Compound & Symmetry & Case & Functional & Result \\
\hline
ordered In0.5Al0.5Se & P4/mmm & with the lattice vectors of InSbSe2 & revTPSS & density of states within about 0.2 eV of the Fermi level 0.523 states/eV per atom; mean Fermi velocity 7.221 10⁵ m/s \\
Cd2LaAuTe4 (cadmium lanthanum gold telluride) & P2/m & - & TASK & density of states within about 0.2 eV of the Fermi level 0.100 states/eV per atom \\
Rh3IrAl4 intermetallic & P4/mmm & +1% equibiaxial strain in (110) & PBEsol & density of states within about 0.2 eV of the Fermi level 0.313 states/eV per atom; energy relative to the unstrained cell 3.238 meV/atom; mean in-plane stress, positive in tension 3.870 GPa \\
La3Cd4 intermetallic & Immm & with the lattice vectors of La3Ga4 & HSE06 & density of states within about 0.2 eV of the Fermi level 1.135 states/eV per atom \\
CoIr intermetallic & P3m1 & - & TM & density of states within about 0.2 eV of the Fermi level 1.054 states/eV per atom; mean Fermi velocity 3.428 10⁵ m/s; spin polarisation near the Fermi level -22.90 %; largest spin moment on one atom 1.699 μB \\
Cr4Co2CAs & P-3m1 & - & r2SCAN & density of states within about 0.2 eV of the Fermi level 1.037 states/eV per atom; shear modulus (Hill average) 69.46 GPa; Young's modulus (Hill average) 189.2 GPa; elastic constant C11 291.5 GPa; elastic constant C12 200.6 GPa; elastic constant C13 166.9 GPa \\
GeSc2Te4 & R3m & - & LDA & density of states within about 0.2 eV of the Fermi level 0.225 states/eV per atom \\
RuNiCu5Al intermetallic & Pmm2 & at 4 GPa & PBEsol & density of states within about 0.2 eV of the Fermi level 0.743 states/eV per atom \\
CaPt3B & P4mm & - & r2SCAN & density of states within about 0.2 eV of the Fermi level 0.319 states/eV per atom \\
PdGeSi & P4/nmm & - & LDA & density of states within about 0.2 eV of the Fermi level 0.335 states/eV per atom \\
TaAlCo3Ni intermetallic & R3m & - & SOGGA & density of states within about 0.2 eV of the Fermi level 1.196 states/eV per atom; spin polarisation near the Fermi level -26.43 %; largest spin moment on one atom 0.507 μB \\
YTiPt6 & P4/mmm & - & v2-sregTM & density of states within about 0.2 eV of the Fermi level 0.475 states/eV per atom \\
VSiSe & P4/nmm & with the lattice vectors of NbSiSe & r²SCAN+rVV10 & density of states within about 0.2 eV of the Fermi level 0.480 states/eV per atom \\
UNi4Al intermetallic & F-43m & +2% equibiaxial strain in (001) & LDA+SOC & density of states within about 0.2 eV of the Fermi level 1.308 states/eV per atom; energy relative to the unstrained cell 7.089 meV/atom; mean in-plane stress, positive in tension 4.298 GPa \\
Ta & Fm-3m & - & r2SCAN & density of states within about 0.2 eV of the Fermi level 1.107 states/eV per atom; mean Fermi velocity 5.850 10⁵ m/s; energy relative to the Pm-3n structure 229.0 meV/atom \\
La4InTe2S & I4/mmm & - & HSE06 & density of states within about 0.2 eV of the Fermi level 0.270 states/eV per atom \\